DFT results

compound	space group	case	theory	remark	formation energy [eV]
H3OBr	-	neutral vacancy on the oxygen sublattice in a sheet, 35-atom supercell, elemental reference states	r2SCAN+D3(BJ)-ATM	-	4.66
CsMg4As3	P4/mmm	neutral Cs interstitial, 32-atom cell, from the pure elements	WC	doubtful: it includes the strain energy of another functional's geometry	1.97
L21 ZrFe2Si	-	neutral vacancy on the zirconium sublattice, 32-atom supercell, elemental reference states	OFR2	doubtful: it includes the strain energy of another functional's geometry	4.57
MgCu2P2O8	C2	neutral vacancy on the copper sublattice (site 1 of 2), 52-atom supercell, elemental reference states	DFT-r2SCAN	doubtful: two programs disagree under PBEsol	2.76
Cs2SiH6	P-3m1	neutral vacancy on the silicon sublattice, 54-atom supercell, elemental reference states	r2SCAN+SOC	doubtful: it includes the strain energy of another functional's geometry	2.20
LaPd8Cu4	C2/m	neutral vacancy on the palladium sublattice (14-fold site), 26-atom supercell, elemental reference states	r2SCAN+SOC	doubtful: it includes the strain energy of another functional's geometry	1.39
Ca3Y3AgS8	R-3m	neutral vacancy on the yttrium sublattice, 30-atom supercell, elemental reference states	DFT-HSE06	-	6.67
Sc2CrPt9	P4/mmm	neutral vacancy on the platinum sublattice (site 1 of 4), 24-atom supercell, elemental reference states	DFT-r2SCAN	-	1.97